Calculations on the (111) surface of C4H14MnN8O6 (P-1) (ending in H (out of CH3N) over O, half a plane of H, half a plane of H, half a plane of H, O, N, CH2N (out of CH3N) and CH, from the bulk band edges) with r2SCAN+rVV10 yield an ionization energy of 3.9 eV.
With HSE06, we obtain for a (110)-oriented surface of KAu(SO₄)₂ (C2/c) (K termination above 2 O, from the bulk band edges) an ionization energy of 7.9 eV.